Computed values

Cd₂Hg₂ZnSe₃S₂ (space group Cm), (100) biaxial strain, ε = -1% | Stillinger-Weber (force field) | energy relative to the unstrained cell: 1.748 meV/atom | mean in-plane stress, positive in tension: -1.101 GPa